{"compound": "TaFeO4", "space_group": "I41md", "method": "r2SCAN", "spin-phonon frequency shift Δω at Γ [cm-1]": 21, "minimum zone-centre optical phonon frequency over the two magnetic orderings [cm-1]": 86}